Compound & Symmetry & Method & Remark & Mixing energy relative to HfZrO4 and HfTiO4 in the I41/a structure [meV/atom] \\
\hline
tetragonal Hf2 O8 Ti1 Zr1 & I-4 & PET-OMat-S (machine-learned potential) & doubtful: the cell and its end members may not have kept one structure & 1.198 \\